Compound & Symmetry & Case & Method & Mean atomic volume [Å3/atom] \\
\hline
Bi$_2$P$_2$ScTi$_3$ & No. 187 & P3m1 configuration, 28% heteroatomic pairs & GGA-PBEsol & 19.1 \\